DFT results

With vdW-DF3-opt1, we obtain for Mg2WRh3 intermetallic in P4/mmm, no. 123 a density of states within about 0.4 eV of the Fermi energy of 0.619 states/eV per atom.
Calculations on vanadium-site hafnium (site 2 of 4) in CaV4O10 (calcium vanadium oxide) in Pm, no. 6 (1 in every 8 substituted) with r²SCAN yield an a-axis lattice constant of 4.633 Å, a b of 3.602 Å, a unit cell dimension c of 11.66 Å, a d_avg (doped site to nearest atom) of 1.853 Å and a lattice volume change on a per-atom basis of 1.154 %.
Calculations on K4Mg4As2BiSb in I4mm with LDA yield an effective mass of electrons of 0.12 m₀.
Calculations on Sr2YSbO6 in R-3 with r²SCAN yield a formation energy from the elements of -2.94 eV atom⁻¹.
With r²SCAN+rVV10, we obtain for the (11-20) face of Ru4RhNi intermetallic in P3m1, no. 156 (6.7 Å thick) a calculated bandgap of 0.00 eV.
With HSE06, we obtain for NiTi2O5 in Cmcm a calculated maximum bandgap in the neighbourhood of the Fermi energy of 3.118 eV, a calculated energy of the lowest unoccupied state relative to the highest occupied state of 3.118 eV and a largest single-site spin moment (m_max) of 1.725 Bohr magnetons.
With r²SCAN, we obtain for Ba2PtPd intermetallic in P21/m, no. 11 a mean atomic volume of 30.0 Å³/atom.
With PBEsol, we obtain for scandium-site tungsten in Mg2Sc2Ag3 intermetallic in R-3m, no. 166 (1 in every 8 substituted) a density of states within about 0.4 eV of the Fermi energy of 0.664 states/eV per atom.
Calculations on Al5N4P in I-4m2, no. 119 with PBEsol yield a density of states within about 0.4 eV of the Fermi energy of 0.087 states/eV per atom.
With r²SCAN, we obtain for FeNi4 intermetallic in I4/m, no. 87 a bulk elastic modulus of 210 GPa.
With BEEF-vdW, we obtain for the (110) face of CsVCl6 (cesium vanadium chloride) in F-43m, no. 216 (17.7 Å thick) an electron affinity (EA) of 6.48 eV.
With r²SCAN, we obtain for a neutral vacant strontium site (9-fold site) in Sr2HgP2 (strontium mercury phosphide) in Cmc21, no. 36 (30-atom supercell, referenced to the pure elements) a defect formation energy of 4.70 eV.